Calculated properties

Within r2SCAN+rVV10, a capacitor at V = 0 (film: wurtzite Al0.67Sc0.33N (0001), both electrodes: TiN (111) with Ti termination) (8 cation planes thick, ordered alloy with zigzag chains of the rarer cation, rock-salt TiN strained to fit the film, abrupt single-domain model, polarized from bottom to top, with one N vacancy in the layer of cation plane 3 from the bottom, one per 55 Å², neutral cell, planes counted from the interface that the polarization points away from) (remark: not checked against measurements; the electrode is strained by up to 5.6%) is found to have a band shift ΔE in cation layer 1 (defective minus pristine, Fermi levels aligned) of -0.12 eV, a band shift ΔE in cation layer 2 (defective minus pristine, Fermi levels aligned) of -0.34 eV, a band shift ΔE in cation layer 3 (defective minus pristine, Fermi levels aligned) of -0.75 eV, a band shift ΔE in cation layer 4 (defective minus pristine, Fermi levels aligned) of -0.50 eV, a band shift ΔE in cation layer 5 (defective minus pristine, Fermi levels aligned) of -0.39 eV and a band shift ΔE in cation layer 6 (defective minus pristine, Fermi levels aligned) of -0.28 eV.

Within r2SCAN+rVV10, a shorted capacitor of polar (Pca21) Hf0.5Zr0.5O2 (001) between Ti-ended TiN(111) electrodes (8 cation planes thick, ordered alloy, rock-salt TiN strained to fit the film, abrupt single-domain model, polarization counted from cubic fluorite, polarized from bottom to top, with one added H atom between cation planes 1 and 2 from the bottom, one per 79 Å², neutral cell, planes counted from the interface that the polarization points away from) (remark: not checked against measurements; the defect may be spread over several sites; the film became distorted at an interface) is found to have a band shift ΔE in cation layer 1 (defective minus pristine, Fermi levels aligned) of 0.10 eV, a band shift ΔE in cation layer 2 (defective minus pristine, Fermi levels aligned) of 0.00 eV, a band shift ΔE in cation layer 3 (defective minus pristine, Fermi levels aligned) of 0.05 eV, a band shift ΔE in cation layer 4 (defective minus pristine, Fermi levels aligned) of 0.04 eV, a band shift ΔE in cation layer 5 (defective minus pristine, Fermi levels aligned) of 0.03 eV and a band shift ΔE in cation layer 6 (defective minus pristine, Fermi levels aligned) of 0.01 eV.

Within r2SCAN+rVV10, a wurtzite AlN(0001) slab between two RhAl(110) contacts held at equal potential (8 cation planes thick, CsCl-type RhAl strained to fit the film, abrupt single-domain model, polarized from bottom to top, with one N moved from the film's outermost layer into the electrode at the top interface, one per 83 Å², neutral cell, planes counted from the interface that the polarization points away from) (remark: not checked against measurements; the electrode is strained by up to 6.4%) is found to have a band shift ΔE in cation layer 1 (defective minus pristine, Fermi levels aligned) of -0.01 eV, a band shift ΔE in cation layer 2 (defective minus pristine, Fermi levels aligned) of -0.04 eV, a band shift ΔE in cation layer 3 (defective minus pristine, Fermi levels aligned) of -0.07 eV, a band shift ΔE in cation layer 4 (defective minus pristine, Fermi levels aligned) of -0.10 eV, a band shift ΔE in cation layer 5 (defective minus pristine, Fermi levels aligned) of -0.13 eV and a band shift ΔE in cation layer 6 (defective minus pristine, Fermi levels aligned) of -0.16 eV.

the short-circuited Ir/o-Hf0.5Zr0.5O2/Ir heterostructure (polar Pca2_1 phase, all layers (111)-oriented) (6 cation planes thick, ordered alloy, fcc Ir strained to fit the film, abrupt single-domain model, polarization counted from cubic fluorite, polarized from bottom to top, with one O vacancy just under cation plane 6 from the bottom (by its place in the cubic fluorite), on a site that is fourfold in the bulk, one per 45 Å², neutral cell, planes counted from the interface that the polarization points away from) was studied in r2SCAN+rVV10 (remark: not checked against measurements), where its band shift ΔE in cation layer 1 (defective minus pristine, Fermi levels aligned) equals -0.11 eV, its band shift ΔE in cation layer 2 (defective minus pristine, Fermi levels aligned) equals -0.26 eV, its band shift ΔE in cation layer 3 (defective minus pristine, Fermi levels aligned) equals -0.44 eV, its band shift ΔE in cation layer 4 (defective minus pristine, Fermi levels aligned) equals -0.61 eV, its band shift ΔE in cation layer 5 (defective minus pristine, Fermi levels aligned) equals -0.68 eV and its band shift ΔE in cation layer 6 (defective minus pristine, Fermi levels aligned) equals -0.26 eV.

Within r2SCAN+rVV10, a shorted capacitor of polar (Pca21) HfO2 (001) between W(110) electrodes (8 cation planes thick, bcc W strained to fit the film, abrupt single-domain model, polarization counted from cubic fluorite, polarized from bottom to top, with one O moved from the film's outermost layer into the electrode at the bottom interface, one per 79 Å², neutral cell, planes counted from the interface that the polarization points away from) (remark: not checked against measurements) is found to have a band shift ΔE in cation layer 1 (defective minus pristine, Fermi levels aligned) of 0.05 eV, a band shift ΔE in cation layer 2 (defective minus pristine, Fermi levels aligned) of -0.22 eV, a band shift ΔE in cation layer 3 (defective minus pristine, Fermi levels aligned) of -0.19 eV, a band shift ΔE in cation layer 4 (defective minus pristine, Fermi levels aligned) of -0.14 eV, a band shift ΔE in cation layer 5 (defective minus pristine, Fermi levels aligned) of -0.10 eV and a band shift ΔE in cation layer 6 (defective minus pristine, Fermi levels aligned) of -0.07 eV.